DFT results

gaseous NiClBr⁻, doublet, anion of: bromochloronickel by ωB97X-D3(BJ) -> harm. freq. (mode 1/4, ascending) 42 cm^-1, harm. freq. (mode 2/4, ascending) 88 cm^-1, harm. freq. (mode 3/4, ascending) 220 cm^-1, harm. freq. (mode 4/4, ascending) 375 cm^-1
CO<sub>2</sub>/W(110), clean surface, molecular adsorbate, areal density 0.88 nm⁻² by r2SCAN+rVV10 (remark: at best metastable, as a reacted form is lower in r2SCAN+rVV10) -> shortest interfacial C-W bond, adsorbate C to substrate W 2.10 angstrom, shortest interfacial O-W bond, adsorbate O to substrate W 2.10 angstrom, maximum adsorption-induced C–O bond length change 0.234 angstrom
monoclinic hafnium oxide, Ta interstitial defect, net spin moment: 1 μB for charge +2, 0 μB for charge +1 by r2SCAN + one-dimensional multiphonon theory with HSE06 coupling (remark: other routes probably dominate; near or past the s-wave limit, so it only shows fast capture; such values missed their lab check badly, and real capture can be far faster) -> direct non-radiative multiphonon capture cross-section for electrons at 300 K, defect initially in charge state +2 4.6e-14 cm²
reaction SiH3N(C(CH3)(NCH3))(CH3)* → Me-amd* + SiH3* on Sc/Si-terminated ScSi(010) (axes c < a < b), Me-amd: N,N'-dimethylacetamidinate by harmonic transition-state theory on optB88-vdW//rev-vdW-DF2 (remark: the same calculation in rev-vdW-DF2 missed its lab check on barriers; it probably has a faster way to split) -> log10 k<sub>fwd</sub> (s⁻¹) at 200 °C 12.1, log10 k<sub>fwd</sub> (s⁻¹) at 300 °C 12.4, log10 k<sub>fwd</sub> (s⁻¹) at 400 °C 12.6, log10 of the reaction probability per gas-surface collision at 300 °C 0.0
(111) γ-surface point halfway along 1/6[11-2] in a random fcc Al<sub>0.917</sub>Li<sub>0.083</sub> alloy, segregation not included by r2SCAN (remark: rough) -> dilation normal to the fault plane 0.09 angstrom
amorphous multicomponent oxide with In, Ga and Zn cations in a mole ratio of 3:1:1, O atom (neighbours Zn at 1.94 Å (which has 4 O), In at 2.01 Å (5 O), In at 2.10 Å (6 O), Zn at 2.19 Å (4 O); 2.2 Å from the defect) at an O vacancy (charge +2; the missing O was bonded to 2 In, 1 Ga and 1 Zn; nearest metals Zn at 2.1 Å, In at 2.4 Å, Ga at 2.5 Å, In at 2.7 Å and Zn at 3.3 Å) by r2SCAN with half a core hole (remark: such values missed their lab check; a learned potential made the glass; includes a lasting rearrangement of the glass) -> defect-induced shift of the same atom's O K-edge onset 0.19 eV, O K-edge XAS centroid shift vs. the same atom in the defect-free structure -0.01 eV
tetragonal germanium dioxide, O-site vacancy, charge +1, spin 1/2, about C2v symmetry, nucleus: Ge with 5 O at 1.78 to 1.85 Å, 3.7 Å from the atom with the most spin by DD-PBE0 on HSE06 geometries (remark: this charge is never the stable one; the isotropic part lacks core polarization) -> ⁷³Ge Fermi contact hyperfine interaction -13.5 MHz, ⁷³Ge axial hyperfine parameter b (defined by A∥ = a + 2b) -1.04 MHz
reaction Ir(acac)* → Ir(CH3C(O)CHC(CH2)O)* + H* on Si-terminated IrSi(011) (axes b < a < c), acac: acetylacetonate by RPBE//rev-vdW-DF2 (remark: this method puts whole depositions too far uphill) -> reaction energy at infinite separation of the adsorbed species 0.12 eV
a free-standing (110) film of 6 cation layers cut from tetragonal (P42/nmc) ZrO2, indexed on a 3.6 × 3.6 × 5.2 Å cell, at -1.5% biaxial strain, bare by r2SCAN+rVV10 (remark: not checked against measurements; it may have no barrier to the lower form; only metastable; the k-mesh can miss a band edge) -> IP (average of both sides) 7.63 eV, electron affinity χ (two-surface average) 3.84 eV, computed bandgap energy (counting any surface states) 3.78 eV
Al(CH3)2Cp adsorbed on Al-terminated θ-CuAl2(001) by r2SCAN+rVV10//rev-vdW-DF2 (remark: the same calculation in rev-vdW-DF2 missed its lab check on binding energies) -> harmonic free energy of adsorption at 10 Pa and 200 °C 0.29 eV, harmonic free energy of adsorption at 10 Pa and 300 °C 0.61 eV, harmonic free energy of adsorption at 10 Pa and 400 °C 0.93 eV
anatase TiO<sub>2</sub>:Te (1 Te_Ti per 16 f.u.), fully relaxed, P-4m2, axes of the ideal anatase cell, a ≤ b by LDA (remark: not checked against measurements; functionals give different space groups) -> unit cell parameter a 3.766 angstrom, b-axis length 3.766 angstrom, unit-cell dimension c 9.556 angstrom, formula-unit volume 33.88 Å³
NiAs-type CuSn [P63/mmc] by r2SCAN + spin-orbit coupling + Boltzmann transport (remark: the same calculation in r2SCAN missed its lab check) -> electron mean free path in the a direction at 295 K, as the ρλ product over the electron-phonon resistivity 15.9 nm, c-axis electron mean free path at 295 K, ρλ/ρ<sub>ph</sub> 14.0 nm, λ<sub>e</sub> along a (current-weighted, T = 295 K) 16.4 nm, λ<sub>e</sub> along c (current-weighted, T = 295 K) 15.5 nm
polar orthorhombic ZrO<sub>2</sub> (space group 29) with cation-site Sc at 12.5% and compensating O vacancies on 3.12% of the O sublattice, stress-free, one Zr<sub>28</sub>Sc<sub>4</sub>O<sub>62</sub> SQS, monodomain, 1 = long axis, 3 = polarization direction with fluorite as the nonpolar reference by HSE06 (remark: not checked against measurements; the polar phase is strongly distorted) -> elastic stiffness C<sub>44</sub> 67 GPa, elastic stiffness C<sub>55</sub> 51 GPa, elastic stiffness C<sub>66</sub> 83 GPa
amorphous In-Ga-Zn oxide (In:Ga:Zn = 1:2:1), O atom (bonded to 2 Ga and 1 Zn; 2.77 Å from the defect) at interstitial H (charge -1; as H on metal; nearest metals Zn at 1.7 Å, Ga at 1.9 Å, Ga at 2.5 Å, Ga at 2.8 Å and Zn at 3.1 Å) by r2SCAN (remark: such values missed their lab check; a learned potential made the glass; usually not the lowest form at this charge; includes a lasting rearrangement of the glass) -> nuclear quadrupole coupling constant C_Q of ¹⁷O 5.16 MHz, η<sub>Q</sub> 0.73
the gas-phase reaction ZnFCl → ZnCl + F by a collision-limit estimate on ωB97M-V//PBE0-D3(BJ) (remark: not checked against measurements) -> log₁₀ of the upper-bound high-pressure-limit rate coefficient in s⁻¹ at 200 °C -38.5, log₁₀ of the upper-bound high-pressure-limit rate coefficient in s⁻¹ at 300 °C -28.8, log₁₀ of the upper-bound high-pressure-limit rate coefficient in s⁻¹ at 400 °C -22.0
calcium- and zirconium-codoped wurtzite AlN, with 8.33% and 8.33% of cation sites occupied, respectively, cell and ions relaxed to zero stress, single Al<sub>40</sub>Ca<sub>4</sub>Zr<sub>4</sub>N<sub>48</sub> SQS cell by HSE06 (remark: this method missed its lab check) -> computed bandgap energy (counting any defect levels) 3.53 eV
cation-codoped polar orthorhombic HfO<sub>2</sub> containing Y (6.25% of cation sites) and Ta (6.25% of cation sites), cell relaxed to zero stress, single Hf<sub>28</sub>Y<sub>2</sub>Ta<sub>2</sub>O<sub>64</sub> SQS, lowest-energy polarization inversion path found with no imposed uniformity, 32 f.u. by PBEsol (remark: not checked against measurements) -> ferroelectric switching energy barrier 56.4 meV per formula unit
amorphous Si-O-C network in which 9% of the atoms are C and none are H (model stoichiometry Si<sub>42</sub>C<sub>10</sub>O<sub>64</sub>), one NH3 molecule by PBE0-D3(BJ) on r2SCAN+rVV10 geometries (remark: not checked against measurements; the glass is a bond-switching model; for the intact gas, which may also react with the glass) -> ΔE<sub>sol</sub> (free gas → lowest-energy site, negative if exothermic, median over 5 cells) -1.06 eV
beta-silicon nitride, pair made of Mg replacing Si and a Si-on-N antisite, charge 0, Cs symmetry, local vibrational mode: the only one, mostly of atoms other than the defect's Si, in a phonon gap by RPBE at r2SCAN's lattice (remark: its lab check passed, but had no case like this) -> harmonic wavenumber ν̃ 793 cm^-1
CN/Al<sub>3</sub>Sc(111), Al/Sc-terminated surface, surface cell area 1.16 nm² by rev-vdW-DF2 (remark: the surface itself rearranges) -> eΦ at an adsorbate coverage of 0.9 per nm² 4.34 eV, mean atoms-in-molecules (Bader) net charge per adsorbate at 0.9 per square nanometre -2.90 e, eΦ at an adsorbate coverage of 5.2 per nm² 4.43 eV, mean atoms-in-molecules (Bader) net charge per adsorbate at 5.2 per square nanometre -2.10 e
4H-silicon carbide, pair made of F replacing C and a Si-site vacancy, on the hexagonal site of Si and the quasi-cubic site of C, magnetic moment 1 μB at charge -2 and 0 μB at charge -3, metastable configuration at charge -3 by HSE06 -> ε(3−/2−) − E<sub>v</sub> 2.86 eV, E<sub>c</sub> − ε(3−/2−) 0.28 eV
low-density amorphous InGaZnO<sub>4</sub> (5.24 g/cm³), O atom (bonded to 1 Ga and 2 Zn; 1.76 Å from the defect) at interstitial H (charge +1; as a hydroxyl; nearest metals Ga at 2.4 Å, Ga at 2.5 Å, Zn at 2.9 Å, Zn at 3.1 Å and Ga at 3.2 Å) by r2SCAN (remark: not checked against measurements; a learned potential made the glass; without the cell's charged background, about 0.2 eV higher per unit of positive charge; with the core hole its sign may differ) -> initial-state contribution to the O 1s binding energy shift from the average over O atoms in the defect-free film 0.16 eV, O 1s BE shift (initial state only, same atom, defective minus pristine) 0.30 eV
bare Cu(111), reaction Hf(NMe2)4 → C8H23HfN4* + H* (by C-H scission; Hf(NMe2)4 = tetrakis(dimethylamido)hafnium) at a full inhibitor layer of butylamine (bound by BuNH2 → C4H10N* + ½ H2; 6.1 per nm²), less one molecule per cell,, 1.48 nm² cell by rev-vdW-DF2//r2SCAN+rVV10 (remark: not checked against measurements) -> TS energy relative to separated reactants 2.27 eV, activation barrier from the adsorbed state 2.80 eV
the reaction IrF6(g) + 6 AlCl3(g) + 3 H2(g) → Ir(s) + 6 AlCl2F(g) + 6 HCl(g) by optB88-vdW//rev-vdW-DF2 (remark: this method missed its lab check, putting depositions too far uphill) -> electronic reaction energy ΔE<sub>r</sub> -7.19 eV, reaction free energy ΔG(T = 200 °C, p<sub>i</sub> = 1 bar for each gas) -8.99 eV, reaction free energy ΔG(T = 300 °C, p<sub>i</sub> = 1 bar for each gas) -9.37 eV, reaction free energy ΔG(T = 400 °C, p<sub>i</sub> = 1 bar for each gas) -9.75 eV
cubic Laves phase CuBe<sub>2</sub>, single-crystalline, (111) top surface, in-plane current with I ⟂ [10-1], specularity parameter p = 0 at all surfaces by r2SCAN + a Boltzmann size-effect model (remark: not checked against measurements; its bulk resistivity comes from a calculation that missed its lab check) -> thin-film resistivity at 295 K and 5 nm thickness 13.8 μΩ cm, thin-film resistivity at 295 K and 10 nm thickness 9.78 μΩ cm, thin-film resistivity at 295 K and 20 nm thickness 7.43 μΩ cm
hexagonal wurtzite Al<sub>0.75</sub>Sc<sub>0.25</sub>N with a cation-site Zn fraction of 2.08% and an anion-site O fraction of 2.08%, zero stress, one Al<sub>35</sub>Sc<sub>12</sub>ZnN<sub>47</sub>O SQS supercell, coherent switching path through the planar layered-hexagonal structure by r2SCAN+rVV10 -> V<sub>TS</sub> per cation 21.43 Å³, c/a ratio in the transition-state geometry 1.293, computed bandgap energy (at the transition state) 2.28 eV
Si(100)-(2×1):Cl with Cl–Si–Si–Cl dimers, Al atom (in C2H6Al; bonded to 2 C, and to Cl of the surface) of reacted AlMe3 (split into C2H6AlCl (with Cl from the slab, with no bond to the surface) and CH3 (on Si)), surface coverage 0.85 nm⁻² by PBEsol ΔSCF on r2SCAN+rVV10 geometries (remark: not checked against measurements; other products may be lower) -> Al 2p3/2 CLS (ref. Al bonded to 3 C in TMAl gas) -0.14 eV
calcium- and hafnium-codoped wurtzite GaN, with 8.33% and 8.33% of cation sites occupied, respectively, film orientation (0001), +2% biaxial strain, Ga<sub>40</sub>Ca<sub>4</sub>Hf<sub>4</sub>N<sub>48</sub> simulation cell, one quasi-random structure by LDA (remark: not checked against measurements) -> open-circuit longitudinal sound velocity along the c axis 6.78 km s⁻¹
solid Mo(C11H11)(allyl)(CO)2 (C11H11 has SMILES Cc1ccc(C)[c-]2cccc12), molecular solid, P21/c, 4 f.u. per primitive cell by r2SCAN+rVV10//rev-vdW-DF2 (remark: the same calculation in rev-vdW-DF2 missed its lab check on differences between like compounds) -> static-lattice sublimation energy 122.7 kJ mol⁻¹, ΔH<sub>sub</sub>(298 K) estimated as ΔE<sub>static</sub> − 2RT 117.7 kJ mol⁻¹
wurtzite-structure GaN with 4.17% of its cation sites occupied by Y, cell and ions relaxed to zero stress, single Ga<sub>46</sub>Y<sub>2</sub>N<sub>48</sub> SQS cell by LDA (remark: not checked against measurements) -> κ<sub>⊥</sub> (static, perpendicular to c, fixed strain) 10.02, ε<sub>33</sub>^S (static) 11.14
the gas-phase ion-pair formation e⁻ + Lu(OH)3 → Lu(OH)2⁺ + OH⁻ + e⁻ by B2GP-PLYP-D3(BJ)//ωB97X-D3(BJ) (remark: not checked against measurements) -> thermodynamic threshold energy at 0 K 9.49 eV
Si adatom on a freestanding 2H-WSe<sub>2</sub> monolayer by r2SCAN+rVV10 (remark: not checked against measurements) -> formation energy when neutral (from diamond-structure Si) 3.61 eV